Compound	Symmetry	Theory	Remark	Highest-frequency Γ mode without LO–TO splitting [cm⁻¹]
NbLaBa₂O₆	C2/m, #12	DFT-r2SCAN	without LO-TO splitting	763